DFT results

We ran PBEsol on r²SCAN+rVV10 geometries on TiO2 in the rutile structure with Ti partially replaced by V and Li (3 and 1, respectively, in 16 formula units) (lowest arrangement found, stress-free, space group P1, the ideal rutile cell's axes a ≤ b) (remark: not checked against measurements) and found that its average a-axis dynamical effective charge of titanium is 6.03 e, its mean Born charge of titanium in the b direction is 6.03 e, its site-averaged BEC of Ti along c is 7.44 e, its average a-axis dynamical effective charge of vanadium is 5.88 e, its mean Born charge of vanadium in the b direction is 5.87 e and its site-averaged BEC of V along c is 5.81 e.

When the band of the symmetric C-H stretch of CH3 bonded to C (mixed with the symmetric C-H stretch of CH2 bonded to C and N; 2 modes per cell) at the reacting site after the step O-SiMe3* + SiH2(NEt2)2 → O-SiH2(NEt2)* + SiMe3(NEt2) (earlier: SiMe3(NMe2) binds at O-H and loses NMe2 as HNMe2) on low-cristobalite SiO2(101) (single-silanol coverage: 4.9 nm⁻²) (1.6 nm² cell) is calculated with r²SCAN+rVV10 (remark: not checked against measurements; the product may have lower forms), the IR intensity per cell with the field normal to the surface is 7.1 km/mol.

When the reaction 1/2 S2(g) → S(surface) on S/ZrN(100) with 1.2 S atoms nm⁻² adsorbed on the originally clean surface (0.84 nm² cell) is calculated with rev-vdW-DF2//r²SCAN+rVV10 (remark: not checked against measurements), the coverage-averaged reaction energy, 0 → this coverage is -2.29 eV.

When the reaction H2O(g) + C2H5* → OH* + C2H6(g) (exchange with a surface group; the molecule's H atom bonds to the surface group's C atom, and the rest of the molecule stays on the surface) at a surface Ga atom on otherwise uncovered (11-20) surface of GaN (a neighbouring N bears H, 1.14 nm² cell) is calculated with ωB97M-V//r²SCAN+rVV10 (remark: not checked against measurements; the path ends above the lowest product, and the step's own rise may be far lower), the energetic span of the reaction path, desorption included (largest rise from any state to a later one) is 1.52 eV.

We ran RPBE ΔSCF on r²SCAN+rVV10 geometries on a Cl atom (in a molecule with no bond to the surface; bonded to Si; one of 6 alike) of intact adsorbed Si2Cl6 on clean Ir(111) surface (coverage 0.98 per nm²) (remark: its lab check passed, but had no case like this; at best metastable, as a reacted form is lower) and found that its Cl 2p3/2 core-level binding energy relative to E_F (calibrated against one experimental peak) is 199.80 eV.

We ran optB88-vdW//rev-vdW-DF2 on C2H5* dissociation into CH3CH* and H* on Al-terminated Al3Ti(110) with 10.7 preadsorbed C atoms per nm² (1.4 nm² cell) (remark: the same calculation in rev-vdW-DF2 missed its lab check on clean surfaces' barriers; the layer has a lower arrangement that the search missed; the barrier may be too high, as the path starts above the reactants' lowest state; the surface itself rearranges; counts from the reactant's rearranged layer; the top may be too high, as its layer is in a higher form than the reactant's; may include a further rebuilding of the surface) and found that its transition-state destabilisation relative to the clean surface, both energies referenced to the gas (positive = less stable) is -0.28 eV.

When an In atom (bonded to 5 O; 3.15 Å from the defect) at an O vacancy (charge +2; the missing O was bonded to 2 In and 1 Ga; nearest metals In at 2.2 Å, In at 2.2 Å, Ga at 2.9 Å, In at 3.1 Å and Ga at 3.2 Å) in amorphous In-Ga oxide (In:Ga = 2:1) is calculated with HSE06 on r²SCAN geometries (remark: such values missed their lab check, which had only other elements; a learned potential made the glass), the ¹¹⁵In quadrupole coupling C_Q (eQV_zz/h) is 140 MHz.

We ran r²SCAN+rVV10 on monoclinic ZrO2, space group P21/c, with Sc on 6.25% and W on 3.12% of cation sites (stress-free, one quasi-random Zr29Sc2WO64 cell) (remark: not checked against measurements) and found that its ΔE vs. Pca2_1 is -33.3 meV per formula unit.

When ZrO2 with the monoclinic P21/c structure, Al acceptors on 12.5% of the cation sublattice, O-site vacancies (3.12%) providing charge compensation (clamped to the polar phase's (001) plane at +2% biaxial strain, in its own lowest orientation, one quasi-random Zr28Al4O62 cell) is calculated with r²SCAN+rVV10 (remark: not checked against measurements), the mean static relative permittivity at constant strain is 19.1, the strain-clamped static permittivity along the film normal, with both the long axis and the twofold axis in the plane of the film is 20.5, the ε_∞ (mean) is 4.64, the lowest eigenvalue of the clamped static dielectric tensor is 16.7, the intermediate principal clamped static permittivity ε^S is 19.7 and the greatest principal value of the static relative permittivity tensor at zero strain change is 20.9.

We ran DFT-r2SCAN on GaAlAs2 (P-4m2) at a substitutional Si doping level of 1.4×10²¹/cm³ (12.5% of Ga positions) (ordered alloy, periodic array of neutral dopants, at the undoped r2SCAN lattice, no spin-orbit coupling) (remark: not checked against measurements) and found that its rms electron–impurity matrix element times supercell volume at momentum transfer 1.11 Å⁻¹, 0.00 eV from the band edge is 72 eV Å³.

When the aqueous conversion of [ScCl2(OH)(H2O)3] (distorted octahedral, singlet) to [ScCl2(OH)(H2O)4] (pentagonal bipyramidal, singlet) (balanced by liquid water) is calculated with ωB97M-V/SMD//B3LYP-D4 with no outer waters (remark: not checked against measurements), the ΔG° at 25 °C is 28.1 kJ mol⁻¹.

When vacancy-assisted La migration in W (wolfram) (space group #229) (on W's site, paired with a vacancy of W) is calculated with DFT-r2SCAN, the Q_Bader(La), lowest-energy state is 0.62 e, the μ(La) in the lowest-energy state is 0 Bohr magnetons, the defect-induced volume change upon relaxation, lowest-energy state is 3.3 Å³ and the shortest La-W distance in the lowest-energy state is 2.76 Å.

When F bound to the Al vacancy in Ti2AlN (space group #194) (F next to 3 Ti) is calculated with RPBE on rescaled r²SCAN geometries (remark: not checked against measurements), the binding energy of interstitial fluorine to the vacancy excluding ZPE (positive for attraction) is 1.93 eV and the F–vacancy binding energy (relative to interstitial F, positive for attraction, with r2SCAN ZPE correction) is 1.91 eV.

When solid Sr(C14H23)2(thf) (C14H23 has SMILES CC(C)c1cc(C(C)C)c(C(C)C)[cH-]1) (molecular crystal, space group C2/c, 2 formula units per primitive cell) is calculated with r²SCAN-D4//rev-vdW-DF2 (remark: the same calculation in rev-vdW-DF2 missed its lab check on differences between like compounds), the ΔH_sub(298 K) is 153.6 kJ mol⁻¹.

We ran RPBE-D3(0) on r²SCAN+rVV10 geometries on one S atom on free-standing monolayer 1H-MoS2 with O in place of one S of the upper face (remark: r2SCAN+rVV10 missed the one such barrier measured; bonds of the sheet break open; the guest pulls one of the sheet's atoms from its place; the atom probably desorbs more easily than it passes; changing places with one of the sheet's atoms may be far easier; partly strain, at r2SCAN+rVV10's lattice constant) and found that its permeation barrier from above, referenced to the landing site is 5.09 eV and its barrier to pass through the sheet from where it lands, from below is 5.08 eV.

We ran TASK on r²SCAN+rVV10 geometries on a shorted FeCAP made of (001)-oriented Pca21 Hf0.5Zr0.5O2 and (111)-oriented, tantalum-terminated TaN electrodes (8 cation planes thick, ordered alloy, rock-salt TaN strained to fit the film, abrupt single-domain model, polarization counted from cubic fluorite, with 1/2 O added and 1/2 H added for each outermost cation at its top interface, polarized toward the top interface) (remark: the same calculation in HSE06 missed its lab check; an electrode reconstructed) and found that its electron barrier Φ_e at the interface with negative bound polarization charge is 1.26 eV, its electron barrier height for polarization directed toward the interface is 1.62 eV, its Schottky barrier for holes Φ_Bp (P away from the contact) is 4.08 eV and its hole Schottky barrier height with polarization pointing toward the interface is 3.72 eV.

When a Sb atom occupying an Y lattice site in cubic yttrium sesquioxide (on the Y site with 6 O neighbours at a mean 2.28 Å, net spin 0 μB at charge -2 and 1 μB at charge -3) is calculated with HISS (remark: it has rearranged away from the named sites; one charge is never the lowest (negative U); one vibration describes it poorly; such barriers missed their lab check, and real ones can be far lower), the classical electron capture barrier at charge -2 from the configuration coordinate diagram is 0.48 eV.

When the cleavage of the Si–H bond in the Si(SiH3)3–H cluster model of silicon by F⁻ in aqueous solution (4 further explicit waters, etchant at 1 mol/L, associative path) is calculated with ωB97M-V/SMD//B3LYP-D4 (remark: this method missed its lab check), the G(reactant complex) − G(separated reactants) at 25 °C is 25.0 kJ mol⁻¹, the Gibbs energy of activation Δ‡G for TS1 measured from the isolated reactants (formation of the Si-F bond, 25 °C) is 58.3 kJ mol⁻¹, the ΔG(separated reactants → intermediate adduct) at 25 °C is 52.4 kJ mol⁻¹, the ΔG(separated reactants → TS2) for Si–H bond cleavage with transfer of H at 25 °C is 121.4 kJ mol⁻¹ and the product-complex free energy at 25 °C, referenced to the free reactants is 1.0 kJ mol⁻¹.

When a Ga atom (bonded to 4 O; to 5 O without the defect; 2.57 Å from the defect) at an O vacancy (charge 0; the missing O was bonded to 1 In and 2 Ga; nearest metals In at 1.7 Å, Ga at 1.8 Å, Ga at 2.6 Å, Ga at 3.1 Å and In at 3.8 Å) in amorphous InGaZnO_x (In/Ga/Zn molar ratio 3/2/1) is calculated with DFT-r2SCAN (remark: such values missed their lab check; a learned potential made the glass), the C_Q (e²qQ/h) of ⁷¹Ga is 28.8 MHz and the electric-field-gradient (EFG) asymmetry η is 0.25.

When an O atom (bonded to 2 Ga and 1 Zn at 1.83 to 2.00 Å) (the higher in coupling of 2 such) in a-GaZnO (Ga:Zn = 5:1) (defect-free, quenched sample 5) is calculated with HSE06 on r²SCAN geometries (remark: such values missed their lab check; a learned potential made the glass), the ¹⁷O quadrupole coupling constant (C_Q) is 6.48 MHz.

When a surface Hf atom (bonded to 6 O; 2.3 Å below the adsorbate-free surface's top heavy atom) beside intact adsorbed hexafluoroacetylacetone (enol) on hydroxylated m-HfO2(-111) termination (per nm²: 2.3 terminal OH, 2.3 μ-OH, 2.3 H2O) (coverage 0.76 per nm²) is calculated with r²SCAN on r²SCAN+rVV10 geometries (remark: at best metastable, as a reacted form is lower; a bond of the surface opens), the initial-state Bader charge of Hf (no core hole) is 2.62 e and the Bader charge on Hf in the core-hole state, including the charge of the hole is 2.76 e.

We ran DFT-r2SCAN on Sc,W-codoped polar orthorhombic ZrO2 (Pca2₁) with 12.5% Sc and 6.25% W on the cation sites (stress-free, one quasi-random Zr26Sc4W2O64 cell, uniform polarization reversal through the tetragonal structure) (remark: the same calculation in r2SCAN+rVV10 missed its lab check; real films switch at far lower fields) and found that its forward intrinsic coercive field (maximum-slope estimate from the switching path) is 6.8 MV/cm and its intrinsic coercive field for backward switching, from the steepest slope of the energy path is 6.0 MV/cm.

When a Nb atom occupying a Si lattice site in zinc blende Si0.5Ge0.5 (space group #216) (an ordered alloy, in its lowest form at each charge) is calculated with DD-r²SCAN (remark: not checked against measurements), the P_min (q = 0), lowest principal value of the elastic dipole tensor P_ij (P > 0 for expansion) is 5.1 eV, the median of the three elastic dipole tensor eigenvalues for the defect with charge 0 (positive when the crystal tends to expand) is 5.1 eV and the largest eigenvalue of the defect force-dipole tensor at charge 0 (positive when the defect expands the lattice) is 7.7 eV.

When an ordered monolayer of the carboxylic acid C12H25NO2 (R-COOH → RCOO* + ½ H2, R = 11-aminoundecyl) on bare Ni(111) surface (3.85 molecules per nm², 1 per cell) is calculated with rev-vdW-DF2 (remark: this kind of calculation missed its lab check; such tilts were far too large), the tail-group tilt (from surface normal) is 47 °.